Computed values

DFT-r2SCAN gives rhombohedral Pb3CdSe3Te (space group R3m, no. 160) a hole effective mass (harmonic mean over directions) of 0.644 m_0.
DFT-r2SCAN predicts that orthorhombic calcium metaborate (space group Cccm, no. 66) (remark: doubtful) has a hole effective mass (harmonic mean over directions) of 1.376 m_0.
rVV10 predicts that rhombohedral ordered Hf0.25Zr0.75F2 (space group R3m, no. 160) has a hole effective mass (harmonic mean over directions) of 0.997 m_0, a polycrystalline shear modulus in the Voigt-Reuss-Hill approximation of 39.23 GPa, a VRH-averaged elastic modulus E of 95.79 GPa, a single-crystal elastic constant C11 of 225.9 GPa and a single-crystal elastic constant C12 of 38.71 GPa.
DFT-r2SCAN gives triclinic ordered Zn0.5Hg1.5WO4 (space group P1, no. 1) a hole effective mass (harmonic mean over directions) of 0.740 m_0, a maximum zone-centre phonon frequency ω_max of the modelled cell of 927.1 cm-1 and an enthalpy of mixing ΔH_mix from the C2/c end members Zn2WO4 and Hg2WO4 of -48.05 meV per atom.
SCAN gives trigonal Sn2TiS3Se3 (space group P3m1, no. 156) a hole effective mass (harmonic mean over directions) of 0.224 m_0.
DFT-PBEsol gives tetragonal PbLi2GeTe4 (space group I-42m, no. 121) (remark: doubtful: the gap is so narrow that the bands may be inverted) a hole effective mass (harmonic mean over directions) of 0.361 m_0.
DFT-PBEsol gives NaAg3ZrTe4 (space group P-43m) a hole effective mass (harmonic mean over directions) of 0.463 m_0, a polycrystalline shear modulus in the Voigt-Reuss-Hill approximation of 5.59 GPa, a VRH-averaged elastic modulus E of 15.86 GPa, a single-crystal elastic constant C11 of 48.75 GPa and a single-crystal elastic constant C12 of 24.71 GPa.
rMS-RPBEl predicts that Hg2Zn3S4Se (space group Imm2) has a hole effective mass (harmonic mean over directions) of 0.265 m_0.
DFT-PBEsol gives rhombohedral In2AlLaO6 (space group R-3, no. 148) (remark: doubtful) a hole effective mass (harmonic mean over directions) of 1.823 m_0.
DFT-r2SCAN predicts that tetragonal ZnAgAsS4 (space group I-4, no. 82) has a hole effective mass (harmonic mean over directions) of 1.108 m_0.
HSE06+D3(BJ) predicts that monoclinic ZnN2F2 (space group C2/m, no. 12) (remark: doubtful) has a hole effective mass (harmonic mean over directions) of 4.042 m_0.
MVS predicts that Li3PSe4 (space group P-43m) has a hole effective mass (harmonic mean over directions) of 1.755 m_0.
DFT-r2SCAN gives tetragonal Zn2HgBeS4 (space group I-42m, no. 121) a hole effective mass (harmonic mean over directions) of 0.540 m_0.
TPSS gives LiSr2NSe (space group P4/mmm) (remark: doubtful: the gap is so narrow that the bands may be inverted) a hole effective mass (harmonic mean over directions) of 0.800 m_0.
DFT-PBEsol gives cubic AuCs2Br (space group Fm-3m, no. 225) a hole effective mass (harmonic mean over directions) of 1.359 m_0, a polycrystalline shear modulus in the Voigt-Reuss-Hill approximation of 9.43 GPa, a VRH-averaged elastic modulus E of 23.39 GPa, a single-crystal elastic constant C11 of 27.77 GPa and a single-crystal elastic constant C12 of 8.61 GPa.
DFT-r2SCAN predicts that Cu2CdSiS3Se (space group Cm) has a hole effective mass (harmonic mean over directions) of 0.537 m_0.